Simulation summary

HF in the presence of formic acid at 15000 Pa and 280 °C
functional: PBE-D3
remark: the pressure is the additive's, beside 1,000 Pa of HF
ratio of additive-assisted to total nitride etch rate: 0.92
additive-assisted transition-state energy on oxide: 0.03 eV
log10 of the nitride etch rate in nm/min: 0.75
log₁₀(selectivity for nitride): 3.72